Calculated properties

TaCu2 (P6/mmm, #191), (11-20)-oriented surface, d_slab = 10.5 Å | PET-OMat-S (machine-learned potential) | surface energy: 2.05 J/m2